| Formula | Symmetry | System | Method | Remark | Result |
|---|---|---|---|---|---|
| alpha-quartz O2Si | P3_221, no. 154 | F atom occupying an O lattice site paired with a B atom occupying a Si lattice site, charge -1, spin 1/2, about C1 symmetry, nucleus: O with 2 Si at 1.59 to 1.65 Å, 1.65 Å from the atom with the most spin | HSE06 hybrid DFT | this charge is never the stable one | Np↑ − Np↓ in the atom's PAW sphere 0.052 electrons |
| W2N | I41/amd | randomly placed W vacancies, 6.2 per 100 lattice sites, or 9% of the W sites, atoms at rest, averaged over directions | PBEsol + Kubo-Greenwood | not checked against measurements | residual resistivity ρ0 130 μΩ·cm; concentration-normalised residual resistivity of the defects 21 μΩ cm per % of sites |
| an isolated pair of neutral Co and Sn atoms | - | lowest electronic state found, spin-unrestricted | scalar-relativistic r²SCAN | - | expectation value of the S² operator with the atoms 0.3 Å apart 0.75; expectation value of the S² operator with the atoms 0.35 Å apart 3.78; expectation value of the S² operator with the atoms 0.4 Å apart 0.78; expectation value of the S² operator with the atoms 0.45 Å apart 3.75; expectation value of the S² operator with the atoms 0.5 Å apart 3.76; expectation value of the S² operator with the atoms 0.6 Å apart 0.76 |
| the reaction Al(CH3)F2* → Al(CH3)F* + F* on Al-terminated γ-TiAl(110) | - | - | RPBE//rev-vdW-DF2 | this method puts whole depositions too far uphill | ΔE_rxn (species adsorbed separately) 0.45 eV |
| AlN(10-10) (initially clean) + 1.1 HF(ads) per nm² | - | reaction HF(g) → HF(surface, split or whole), in-plane supercell area: 0.93 nm2 | RPBE//r²SCAN+rVV10 | not checked against measurements | mean reaction energy between zero coverage and this coverage -3.13 eV |
| HfCl4 adsorbed on amine-functionalized monoclinic HfO2(001) with bridging NH2 and bridging OH at 3.8 and 3.8 per nm², respectively | - | 0.95 intact molecules per nm² | r²SCAN+rVV10 | the surface is metastable, as it has a lower form | substrate deformation energy E_def,sub 0.99 eV; deformation energy of the adsorbate 1.51 eV; interaction energy of adsorbate and substrate frozen in their adsorbed geometries -4.91 eV; nonlocal dispersion contribution to the adsorption energy -0.62 eV; change in zero-point vibrational energy on adsorption 0.03 eV; maximum adsorbate vibrational wavenumber (harmonic approximation) 365 cm^-1 |
| reaction AlH2(iPr-amd)* → AlH(iPr-amd)* + H* on Al/Co-terminated CoAl(110) | - | iPr-amd: N,N'-diisopropylacetamidinate | optB88-vdW//rev-vdW-DF2 | this method puts whole depositions too far uphill | ΔE_rxn (species adsorbed separately) -0.04 eV |
| SiBr4 on an unpassivated Ge(100) wafer surface, p(2×2) with buckled dimers | - | 0.78 intact molecules per nm² | rev-vdW-DF2//r²SCAN+rVV10 | the same calculation in r2SCAN+rVV10 missed its lab check; at best metastable, as a reacted form is lower in r2SCAN+rVV10 | adsorption energy E_ads (negative = exothermic) -0.49 eV |
| a single Cu adatom on Ru(10-10) | - | - | transition-state theory on PBEsol | the same calculation in r2SCAN+rVV10 missed its lab check on barriers | jump rate per path along the easiest diffusion direction at 25 °C 4.6e+07 s⁻¹; jump rate per path along the easiest diffusion direction at 100 °C 4.8e+08 s⁻¹; jump rate per path along the easiest diffusion direction at 250 °C 6.9e+09 s⁻¹; jump rate per path along the easiest diffusion direction at 400 °C 3e+10 s⁻¹ |
| bare platinum(111) | - | reaction AcOH → OAc* + H* (by O-H scission; AcOH = acetic acid), 1.07 nm² periodic slab model | RPBE//r²SCAN+rVV10 | r2SCAN+rVV10 missed its lab check on barriers; its electronic state is in doubt | ΔE‡ (from the adsorbed state) 0.71 eV; transition-state energy relative to the separated reactants 0.78 eV |
| gas-phase reaction HfI4 + Si(OH)3(Si(OH)3) → Hf(Si(OH)3)I3 + SiI(OH)3 | - | second reactant: a molecular model of an oxygen vacancy, which is an Si-Si bond; surface modeled: silica | ωB97X-D3(BJ) | the new group bends back onto the metal, which a surface may not allow | length of the new hafnium–silicon bond in the first reaction product 2.62 Å; BO_Mayer(Hf–Si) of the new bond in product 1 0.86; charge on Hf in the first product from Hirshfeld population analysis 0.40 e |
| β-Si3N4(0001) termination carrying 6.0 NH2 + 6.0 NH per nm² | - | Cl atom (bonded to Al; one of 3 alike) of intact adsorbed AlCl3, coverage 0.67 × 10¹⁴ cm⁻² | PBEsol ΔSCF on r²SCAN+rVV10 geometries | its lab check passed, but had no case like this | chlorine 2p3/2 ionisation energy referred to the adsorbate-free surface's vacuum level after calibration against a single measured line 203.20 eV |
| Ta | Im-3m, no. 229 | Ag diffusion by exchange with a vacancy, substitutional on the Ta site, paired with V_Ta | RPBE on r²SCAN geometries | not checked against measurements | migration energy for three-dimensional diffusion 0.97 eV; maximum saddle-point energy of the dopant-moving jumps, with the lowest dopant–vacancy pair as zero 0.97 eV; Eb(solute–vacancy), with Eb > 0 for attraction 0.28 eV |
| monoclinic Ga2O3 | - | N atom occupying an O lattice site paired with a C atom occupying an O lattice site, charge -1, at a 3-fold site of O, C1 but nearly Cs symmetry, local vibrational mode: the highest of 2 | HSE06 at r²SCAN's lattice | its lab check passed, but had no case like this; may lie within the host's longitudinal optical band | wave number within the harmonic approximation 834 cm^-1 |
| surface reaction SiN(CH3)2* + H* → HN(CH3)2* + Si* on the Si-terminated NbSi2(10-12) surface | - | - | harmonic transition-state theory on optB88-vdW//rev-vdW-DF2 | the same calculation in rev-vdW-DF2 missed its lab check on barriers; the saddle is only one stage's, and another may be higher; DFT didn't follow the whole path | log10(kf/s⁻¹) at 200 °C, per site at unit coverages -2.4; log10(kf/s⁻¹) at 300 °C, per site at unit coverages 0.2; log10(kf/s⁻¹) at 400 °C, per site at unit coverages 2.0; log10 of the reverse rate coefficient in s⁻¹ per surface site at 300 °C, for unit coverages of the reacting species 5.6 |
| amorphous In-Ga-Zn-O (In:Ga:Zn = 2:3:1) | - | O atom (bonded to 1 In and 2 Ga at 1.86 to 2.21 Å), pristine, quenched model 2 | r²SCAN with semicore states | such values missed their lab check; a learned potential made the glass | ¹⁷O quadrupole coupling C_Q (eQV_zz/h) 4.91 MHz |